Calculated properties

## orthorhombic aluminium niobate (AlNbO4) in P21212, #18, (010) facet, 9.9 Å film
HSEsol results
electron affinity (EA): 3.8 eV

## zinc-blende gallium(III) nitride, point defect B_{Ga}, 1 in 16
HSE06 results
theoretical largest gap near EF: 3.189 eV
theoretical HOMO-LUMO energy gap ΔEHL: 3.189 eV
measured: undoped GaN (zincblende, F-43m): band gap = 3.3 eV (0 K, direct)

## tetragonal Lu5ScIn2O in I4mm, #107
r²SCAN results
density of states N(E) averaged over approximately EF ± 0.4 eV: 0.880 states/eV per atom
ΔE_mix vs. Fm-3m Sc6In2O and Fm-3m Lu6In2O: 5.448 meV per atom

## rhombohedral AgTlO2 in R-3m, #166, (11-20) facet, 3.4 Å film
PBEsol results
ionisation energy: 5.6 eV

## Sr2Pd3ZnSi4 in C222, Ni substituting for Pd (4-fold site), 1 in 9
r²SCAN+rVV10 results
remark: doubtful: it includes the strain energy of another functional's geometry
energy of substitution: 0.7 eV

## CaLaPt4 in F-43m, Pd substituting for Pt, 1 in 16
PBEsol results
density of states N(E) averaged over approximately EF ± 0.4 eV: 0.580 states/eV per atom

## Heusler HfAu2In, point defect Mg_{In}, 1 in 8
r²SCAN results
density of states N(E) averaged over approximately EF ± 0.4 eV: 0.270 states/eV per atom

## rhombohedral KO3Br in R3m, #160, (11-20) facet, 5.9 Å film
LDA results
electron affinity (EA): 2.9 eV

## hexagonal Hf4AlC3 in P63/mmc, #194
r²SCAN-L results
density of states N(E) averaged over approximately EF ± 0.4 eV: 0.207 states/eV per atom

## cubic Ba2ZrSnO6 in Fm-3m, #225, point defect Ga_{Sn}, 1 in 4
PBEsol results
remark: doubtful
total spin moment per cell: 0.294 μ_B
maximum local spin moment: 0.028 μ_B

## monoclinic Li2UTe3 in C2/m, #12
HSE06 results
maximum local spin moment: 2.109 μ_B

## rock-salt scandium monosulphide, point defect In_{Sc}, 1 in 27
r²SCAN results
density of states N(E) averaged over approximately EF ± 0.4 eV: 0.487 states/eV per atom

## rhombohedral ordered Hf0.25Zr0.75Se2 in R-3m, #166
HISS+SOC results
conduction-band effective mass: 0.41 m_e

## orthorhombic Pt2Cu3Zn3 in Pmmm, #47
r²SCAN results
cell length a: 3.761 Å
lattice parameter b: 3.799 Å
cell parameter along the c axis: 7.354 Å

## orthorhombic Co13Ni3 in Amm2, #38, neutral point defect V_{Co} (site 6 of 7), 32-atom cell
r²SCAN results
mean radial shift ⟨Δr⟩ of the defect's first neighbours (negative if inward): -0.035 Å
maximum change in position of a host atom: 0.069 Å

## rhombohedral Ru2RhCoAl4 in R3m, #160, (11-20) facet, 4.2 Å film
PBEsol results
magnetization M: 0.3 Bohr magnetons per atom

## Ba6Pt2PdAu in R3, neutral Pd-on-Pt antisite (site 1 of 2), 30-atom cell, from the pure elements
r²SCAN results
defect formation energy: 0.7 eV

## rhombohedral CaZn in R-3m, #166, point defect Li_{Zn}, 1 in 14
SevenNet-0 (machine-learned potential) results
energy of substitution: 0.6 eV

## tetragonal Mg5LaY2 in I4/mmm, #139, neutral point defect V_{Y}, 40-atom cell
r²SCAN results
mean radial shift ⟨Δr⟩ of the defect's first neighbours (negative if inward): -0.096 Å
maximum change in position of a host atom: 0.378 Å

## tetragonal Ta2Nb2CrN5 in I4mm, #107
HSE06 results
remark: not the ground state
theoretical band-gap energy: 0.0 eV

## trigonal FeCo4 in P-3m1, #164
PET-OMat-S (machine-learned potential) results
bulk modulus K: 55 GPa

## monoclinic ordered WSe1.5Te0.5 in P2/m, #10
sX-LDA results
theoretical direct gap Eg,dir: 1.266 eV

## RbGeF2Cl in P21/m, (010) surface, 18.0 Å film
HISS results
theoretical direct gap Eg,dir: 5.074 eV

## orthorhombic Sc3SiS2 in Immm, #71, neutral point defect H_{i}, 30-atom cell
r²SCAN results
density of states N(E) averaged over approximately EF ± 0.4 eV: 0.318 states/eV per atom

## tetragonal CaZrP in P4/nmm, #129, (100) facet, 18.5 Å film
PBEsol results
specific surface energy: 1.3 J/m^2

## Pt5Al in Cmmm, (010) surface, 5.8 Å film
r²SCAN results
remark: doubtful
electron work function: 5.4 eV

## rhombohedral ordered In0.125Ga0.875P in R3m, #160, point defect Al_{Ga} (site 3 of 7), 1 in 21
SCAN0 results
theoretical largest gap near EF: 2.830 eV
theoretical HOMO-LUMO energy gap ΔEHL: 2.830 eV

## orthorhombic dicalcium stannate (Ca2SnO4) in Pbam, #55, point defect Zn_{Sn}, 1 in 4
r²SCAN+rVV10 results
total spin moment per cell: 2 μ_B
maximum local spin moment: 0.297 μ_B

## trigonal ordered Ga0.75Al0.25P0.25Sb0.75 in P3m1, #156
PBEsol results
lowest optical-branch frequency at the BZ center (negative for an imaginary mode): 35.45 cm^-1

## Zr2Rh2Au in P4/mbm, (100) surface, 3.7 Å film
HISS results
density of states N(E) averaged over approximately EF ± 0.2 eV: 0.799 states/eV per atom

## HfZrAg in I4mm, (100) surface, 8.0 Å film
r²SCAN results
electron work function: 3.4 eV

## cubic V2MoIr in Fm-3m, #225, point defect W_{V}, 1 in 16
r²SCAN results
cell length a: 6.074 Å
average distance from the impurity site to the 8 nearest atoms: 2.671 Å
lattice volume change on a per-atom basis: 0.809 %